| compound | symmetry | functional | result | experimental value |
|---|---|---|---|---|
| Ni₇PdS₁₆ | R3̄, rhombohedral | r²SCAN | density 4.57 g/cm³; energy above competing phases 24 meV/atom; cohesive energy 3.89 eV/atom | - |
| CaReB₄ | Cmmm, orthorhombic | r²SCAN | density 7.23 g/cm³; energy above competing phases -13 meV/atom; cohesive energy 6.17 eV/atom; states at Fermi level 0.12 per eV per atom | - |
| Y₁₂Al₃O₅ | Ia3̄d, cubic | r²SCAN | density 4.49 g/cm³; energy above competing phases 115 meV/atom; cohesive energy 5.37 eV/atom; states at Fermi level 0.42 per eV per atom | - |
| La3In2 | Immm | r²SCAN | density 6.67 g/cm³; energy above competing phases 17 meV/atom; cohesive energy 3.87 eV/atom; states at Fermi level 0.74 per eV per atom | - |
| YRh₄Ge₂ | Pnma, orthorhombic | r²SCAN | density 9.86 g/cm³; energy above competing phases -10 meV/atom; cohesive energy 5.60 eV/atom; states at Fermi level 0.37 per eV per atom | - |
| Ge₃Te₄ | R3̄m, rhombohedral | r²SCAN | density 6.16 g/cm³; energy above competing phases 47 meV/atom; cohesive energy 2.97 eV/atom; states at Fermi level 0.62 per eV per atom | - |
| La₂SnSb | R3̄m, rhombohedral | r²SCAN | density 6.07 g/cm³; energy above competing phases 128 meV/atom; cohesive energy 4.52 eV/atom; states at Fermi level 0.72 per eV per atom | - |
| SrCaSi | Pnma, orthorhombic | r²SCAN+rVV10 | density 2.88 g/cm³; energy above competing phases -20 meV/atom; cohesive energy 3.55 eV/atom | - |
| SbSe₂ | C2/m, monoclinic | r²SCAN+rVV10 | density 5.64 g/cm³; energy above competing phases -2 meV/atom; cohesive energy 2.98 eV/atom | - |
| MgSbF₅ | C2/c, monoclinic | r²SCAN+rVV10 | density 4.13 g/cm³; energy above competing phases 72 meV/atom; cohesive energy 4.31 eV/atom | - |
| Ta₂Ga | I4/mcm, tetragonal | r²SCAN | density 14.26 g/cm³; energy above competing phases -3 meV/atom; cohesive energy 6.56 eV/atom; states at Fermi level 0.46 per eV per atom | - |
| CaNb2O6 | Pnma | r²SCAN | density 4.78 g/cm³; energy above competing phases -31 meV/atom; cohesive energy 6.68 eV/atom | CaNb2O6 (Pbcn): density = 4.72 g/cm³ |
| Nb₄GaC₂ | P6₃/mmc, hexagonal | r²SCAN | density 7.73 g/cm³; energy above competing phases 13 meV/atom; cohesive energy 6.87 eV/atom; states at Fermi level 0.30 per eV per atom | - |
| Hf₁₅TaC₈N₈ | P1, triclinic | r²SCAN | density 13.29 g/cm³; energy above competing phases 16 meV/atom; cohesive energy 7.85 eV/atom; states at Fermi level 0.22 per eV per atom | - |
| TiMnSb | P4/nmm | r²SCAN | density 6.74 g/cm³; energy above competing phases -26 meV/atom; cohesive energy 3.89 eV/atom; states at Fermi level 0.43 per eV per atom | - |
| Dy3AsSe2 | Immm | r²SCAN+rVV10 | density 8.46 g/cm³; energy above competing phases -4 meV/atom; states at Fermi level 0.37 per eV per atom | - |